[SevenNet-l3i5+D3(BJ) (machine-learned potential)] Hf2Te2Se5S3 (P1): G_VRH = 16.79 GPa, E_Hill = 42.77 GPa, highest zone-center phonon frequency of the computed cell = 300.7 cm⁻¹, alloy formation enthalpy from the C2/m parent compounds HfTeSe4 and HfTeS4 = -3.033 meV per atom, Poisson's ratio (Voigt–Reuss–Hill average) = 0.274
[PBEsol] V2Nb3N5 (P-6m2, no. 187): electronic DOS in a window of about ±0.2 eV centered on the Fermi energy = 0.166 states/eV per atom, G_VRH = 231.3 GPa, E_Hill = 565.2 GPa, elastic modulus C11 = 602.0 GPa, elastic modulus C12 = 213.3 GPa, elastic modulus C13 = 148.9 GPa
[HSE06] Mg2Zn3SSe4 (R3m, no. 160), (10-10) biaxial strain, ε = -0.8%: mean atomic volume = 23.5 Å³ per atom
[BEEF-vdW] GaAl3P3As (Amm2): calculated Eg = 1.48 eV
[LDA] Mg3N2 (R-3c, no. 167) (remark: doubtful: it includes the strain energy of another functional's geometry): formation enthalpy = -1.01 eV atom⁻¹; vs experiment: Mg3N2 (Ia-3): formation enthalpy = -461.1 kJ/mol, or -0.9558 eV/atom (298 K)
[r²SCAN+D3(BJ)] HfTaS2Se2 (P2/m, no. 10): lattice constant a = 6.093 Å, cell length b = 3.534 Å, lattice parameter c = 6.152 Å, mass per unit volume = 7.290 g/cm³, mean nearest-neighbor separation = 2.528 Å, mean separation ⟨d⟩ between tantalum and its 6 closest neighbors = 2.520 Å
[r2SCAN] ZnCd5Se2Te4 (P3m1, no. 156): mass per unit volume = 5.613 g/cm³, mean nearest-neighbor separation = 2.713 Å, lattice constant a = 4.478 Å, lattice parameter c = 22.07 Å, avg. NN distance at the Zn site (4 neighbors) = 2.696 Å
[r2SCAN] Sc3Ag2Zn (P4/mmm, no. 123), lattice parameters set to Sc3Ni2Zn values: electronic DOS in a window of about ±0.2 eV centered on the Fermi energy = 0.684 states/eV per atom